Simulation summary

compound	symmetry	system	theory	average outward displacement of the defect's nearest neighbors [Å]	maximum atomic displacement in the host lattice [Å]
tetragonal CaMgHf₂P₄	P4/mmm, No. 123	neutral Mg vacancy, 32-atom cell	GGA-PBE	-0.036	0.108